r2SCAN+rVV10 gives the reaction O-H* + Zr(NMe2)4 → O-Zr(NMe2)3* + HNMe2 (Zr(NMe2)4 = tetrakis(dimethylamido)zirconium) on amorphous HfO2 with 6.7 OH/nm² (supercell area of 1.19 nm²) (remark: one patch of a glass that a learned potential made) a d_Zr-O (new bond, product state) of 2.03 Å. r2SCAN+rVV10 gives the reaction O-SiMe3* + ZrCl4 → O-ZrCl3* + SiMe3Cl (inhibitor's displacement; following O-H* + SiMe3(NMe2) → O-SiMe3* + HNMe2; the grafted Si is bonded to one O of the surface) on OH-terminated α-cristobalite SiO2(101), 4.9 single SiOH/nm² (surface supercell of 1.63 nm²) a r(Zr-O), bond formed, in the product geometry of 1.93 Å.